At3 Cs1 V1 (P6_3/mmc)
functional: r²SCAN+rVV10
electron density of states mass: 2.9 m_e
effective density of conduction states at 300 K: 1.2e+20 per cm³
distance to the next conduction band of its spin: 0.00 eV
hole mass: 4.3 m_e
hole density of states mass: 6.5 m_e
effective density of valence states at 300 K: 4.2e+20 per cm³

antifluorite beryllium carbide
functional: DFT (r2SCAN)
electron density of states mass: 0.68 m_e
effective density of conduction states at 300 K: 1.4e+19 per cm³
distance to the next conduction band: 4.55 eV
hole mass: 0.41 m_e
hole density of states mass: 1.5 m_e
effective density of valence states at 300 K: 4.7e+19 per cm³

La1 Pm1 Rb2 Se4 (P2/m)
functional: r²SCAN+rVV10
electron density of states mass: 0.94 m_e
effective density of conduction states at 300 K: 2.3e+19 per cm³
distance to the next conduction band: 0.04 eV
hole mass: 0.92 m_e
hole density of states mass: 1.6 m_e
effective density of valence states at 300 K: 5e+19 per cm³

B2 K2 O6 Pu1 (R-3m)
functional: DFT (r2SCAN)
electron density of states mass: 2.8 m_e
effective density of conduction states at 300 K: 1.2e+20 per cm³
distance to the next conduction band of its spin: 0.37 eV
distance to the conduction bottom of the other spin: 1.00 eV
hole mass: 2.3 m_e
hole density of states mass: 3.0 m_e

cubic perovskite potassium cadmium fluoride
functional: DFT (r2SCAN)
electron density of states mass: 0.47 m_e
effective density of conduction states at 300 K: 8.1e+18 per cm³
distance to the next conduction band: 4.95 eV
hole mass: 1.0 m_e
hole density of states mass: 6.9 m_e
effective density of valence states at 300 K: 4.6e+20 per cm³

C6H7BrO3 (P2_12_12_1)
functional: r²SCAN+rVV10
electron density of states mass: 2.9 m_e
effective density of conduction states at 300 K: 1.2e+20 per cm³
distance to the next conduction band: 0.00 eV
hole mass: 7.3 m_e
hole density of states mass: 5.6 m_e
effective density of valence states at 300 K: 3.3e+20 per cm³

Cl8 Li5 Mn1 (Cmmm)
functional: r²SCAN+U
electron density of states mass: 9.0 m_e
effective density of conduction states at 300 K: 6.8e+20 per cm³
distance to the next conduction band of its spin: 2.57 eV
hole mass: 28 m_e
hole density of states mass: 14 m_e
effective density of valence states at 300 K: 1.3e+21 per cm³

Cs2LiInP2 (Ibam)
functional: r²SCAN+rVV10
electron density of states mass: 0.77 m_e
effective density of conduction states at 300 K: 1.7e+19 per cm³
distance to the next conduction band: 0.46 eV
hole mass: 0.98 m_e
hole density of states mass: 1.3 m_e
effective density of valence states at 300 K: 3.5e+19 per cm³

Ba2 Mn1 O6 Ta1 (C2/c)
functional: r²SCAN+U
electron density of states mass: 3.6 m_e
effective density of conduction states at 300 K: 1.7e+20 per cm³
distance to the next conduction band of its spin: 0.41 eV
hole mass: 1.2 m_e
hole density of states mass: 1.3 m_e
effective density of valence states at 300 K: 3.9e+19 per cm³

GdCd4O(BO3)3 (Cm)
functional: DFT (r2SCAN)
electron density of states mass: 0.40 m_e
effective density of conduction states at 300 K: 6.4e+18 per cm³
distance to the next conduction band of its spin: 1.84 eV
hole mass: 2.9 m_e
hole density of states mass: 3.4 m_e
effective density of valence states at 300 K: 1.6e+20 per cm³

Ag1 Au1 Br2 Cl4 Cs2 (I4/mmm)
functional: r²SCAN+rVV10
electron density of states mass: 2.5 m_e
effective density of conduction states at 300 K: 9.8e+19 per cm³
distance to the next conduction band: 3.18 eV
hole mass: 0.48 m_e
hole density of states mass: 1.3 m_e
effective density of valence states at 300 K: 3.8e+19 per cm³

As2 La1 Li3 (P-3m1)
functional: DFT (r2SCAN)
electron density of states mass: 0.99 m_e
effective density of conduction states at 300 K: 2.5e+19 per cm³
distance to the next conduction band: 1.42 eV
hole mass: 0.53 m_e
hole density of states mass: 1.7 m_e
effective density of valence states at 300 K: 5.6e+19 per cm³

Co1 Ni1 O6 Y2 (P2_1/c)
functional: r²SCAN+U
electron density of states mass: 3.4 m_e
effective density of conduction states at 300 K: 1.6e+20 per cm³
distance to the next conduction band of its spin: 0.00 eV
distance to the conduction bottom of the other spin: 0.53 eV
hole mass: 1.1 m_e
hole density of states mass: 1.1 m_e

Nd1 O3 V1 (P-1)
functional: r²SCAN+U
electron density of states mass: 8.5 m_e
effective density of conduction states at 300 K: 6.3e+20 per cm³
distance to the next conduction band of its spin: 0.00 eV
hole mass: 7.4 m_e
hole density of states mass: 12 m_e
effective density of valence states at 300 K: 1e+21 per cm³

C8H16 (P2_1/c)
functional: r²SCAN+rVV10
electron density of states mass: 3.4 m_e
effective density of conduction states at 300 K: 1.6e+20 per cm³
distance to the next conduction band: 0.00 eV
hole mass: 2.5 m_e
hole density of states mass: 3.2 m_e
effective density of valence states at 300 K: 1.4e+20 per cm³

Br5 Ca1 Na1 Rb2 (Cmc2_1)
functional: r²SCAN+rVV10
electron density of states mass: 0.39 m_e
effective density of conduction states at 300 K: 6.2e+18 per cm³
distance to the next conduction band: 0.15 eV
hole mass: 14 m_e
hole density of states mass: 12 m_e
effective density of valence states at 300 K: 1.1e+21 per cm³

Cs2UOI5 (I4mm)
functional: r²SCAN+U
electron density of states mass: 21 m_e
effective density of conduction states at 300 K: 2.3e+21 per cm³
distance to the next conduction band of its spin: 0.00 eV
hole mass: 1.3 m_e
hole density of states mass: 3.6 m_e
effective density of valence states at 300 K: 1.7e+20 per cm³

hydrogen selenide (Pbcm)
functional: r²SCAN+rVV10
electron density of states mass: 0.49 m_e
effective density of conduction states at 300 K: 8.7e+18 per cm³
distance to the next conduction band: 0.19 eV
hole mass: 1.9 m_e
hole density of states mass: 4.8 m_e
effective density of valence states at 300 K: 2.7e+20 per cm³

C12H9BrClN3O4 (P-1)
functional: r²SCAN+rVV10
electron density of states mass: 15 m_e
effective density of conduction states at 300 K: 1.5e+21 per cm³
distance to the next conduction band: 0.14 eV
hole mass: 49 m_e
hole density of states mass: 19 m_e
effective density of valence states at 300 K: 2.1e+21 per cm³

As2 Ba3 S8 (P-3m1)
functional: r²SCAN+rVV10
electron density of states mass: 0.42 m_e
effective density of conduction states at 300 K: 6.8e+18 per cm³
distance to the next conduction band: 0.55 eV
hole mass: 0.79 m_e
hole density of states mass: 1.6 m_e
effective density of valence states at 300 K: 5.2e+19 per cm³

Na1 O7 P2 Yb1 (P2_1/c)
functional: DFT (r2SCAN)
electron density of states mass: 25 m_e
effective density of conduction states at 300 K: 3.2e+21 per cm³
distance to the next conduction band of its spin: 0.00 eV
distance to the conduction bottom of the other spin: 4.77 eV
hole mass: 34 m_e
hole density of states mass: 15 m_e

disulfur dibromide (Aea2)
functional: r²SCAN+rVV10
electron density of states mass: 5.0 m_e
effective density of conduction states at 300 K: 2.8e+20 per cm³
distance to the next conduction band: 0.00 eV
hole mass: 1.4 m_e
hole density of states mass: 6.5 m_e
effective density of valence states at 300 K: 4.2e+20 per cm³

I2 Mg5 O12 (P1)
functional: DFT (r2SCAN)
electron density of states mass: 0.57 m_e
effective density of conduction states at 300 K: 1.1e+19 per cm³
distance to the next conduction band: 0.82 eV
hole mass: 25 m_e
hole density of states mass: 23 m_e
effective density of valence states at 300 K: 2.7e+21 per cm³

Fe2 I8 Pb1 (C2/m)
functional: r²SCAN+U+rVV10
electron density of states mass: 8.3 m_e
effective density of conduction states at 300 K: 6e+20 per cm³
distance to the next conduction band of its spin: 0.00 eV
hole mass: 3.1 m_e
hole density of states mass: 5.2 m_e
effective density of valence states at 300 K: 3e+20 per cm³

C16H12N8Zn (C2/c)
functional: r²SCAN+rVV10
electron density of states mass: 15 m_e
effective density of conduction states at 300 K: 1.5e+21 per cm³
distance to the next conduction band: 0.00 eV
hole mass: 16 m_e
hole density of states mass: 14 m_e
effective density of valence states at 300 K: 1.3e+21 per cm³

C4H16As2N2O8 (P2_1/c)
functional: r²SCAN+rVV10
electron density of states mass: 0.75 m_e
effective density of conduction states at 300 K: 1.6e+19 per cm³
distance to the next conduction band: 0.61 eV
hole mass: 20 m_e
hole density of states mass: 16 m_e
effective density of valence states at 300 K: 1.5e+21 per cm³

Ba1 Ca1 Ge1 Se4 (P2_1/m)
functional: r²SCAN+rVV10
electron density of states mass: 0.91 m_e
effective density of conduction states at 300 K: 2.2e+19 per cm³
distance to the next conduction band: 0.11 eV
hole mass: 0.69 m_e
hole density of states mass: 1.1 m_e
effective density of valence states at 300 K: 2.9e+19 per cm³

Na3 O8 V3 (C2/m)
functional: r²SCAN+U
electron density of states mass: 15 m_e
effective density of conduction states at 300 K: 1.4e+21 per cm³
distance to the next conduction band of its spin: 0.51 eV
hole mass: 11 m_e
hole density of states mass: 13 m_e
effective density of valence states at 300 K: 1.1e+21 per cm³

I2 O6 Ra1 (C2/c)
functional: DFT (r2SCAN)
electron density of states mass: 2.6 m_e
effective density of conduction states at 300 K: 1e+20 per cm³
distance to the next conduction band: 0.25 eV
hole mass: 2.7 m_e
hole density of states mass: 5.1 m_e
effective density of valence states at 300 K: 2.9e+20 per cm³

Hg1 I1 In1 Te1 (P3m1)
functional: r²SCAN+rVV10
electron density of states mass: 0.15 m_e
effective density of conduction states at 300 K: 1.4e+18 per cm³
distance to the next conduction band: 1.73 eV
hole mass: 0.39 m_e
hole density of states mass: 1.1 m_e
effective density of valence states at 300 K: 3.1e+19 per cm³

Na3YSc2Se6 (C2/m)
functional: DFT (r2SCAN)
electron density of states mass: 1.6 m_e
effective density of conduction states at 300 K: 5.1e+19 per cm³
distance to the next conduction band: 0.23 eV
hole mass: 0.66 m_e
hole density of states mass: 1.4 m_e
effective density of valence states at 300 K: 4e+19 per cm³

Ac(CN2)Cl (P21/m)
functional: DFT (r2SCAN)
electron density of states mass: 3.2 m_e
effective density of conduction states at 300 K: 1.4e+20 per cm³
distance to the next conduction band: 0.44 eV
hole mass: 1.4 m_e
hole density of states mass: 2.5 m_e
effective density of valence states at 300 K: 1e+20 per cm³